First-principles data

At the r2SCAN meta-GGA level, HfZrSi (space group P-62m, #189) (remark: metallic, and in good metals electrons carry most of the heat) shows a bulk/shear modulus ratio of 1.58, a longitudinal acoustic velocity of 5.48 km/s, a transverse acoustic velocity of 3.21 km/s, a mean sound velocity vm of 3.56 km/s, a Debye temperature (ΘD) of 395 K and an amorphous limit of the lattice thermal conductivity of 0.92 W/(m K).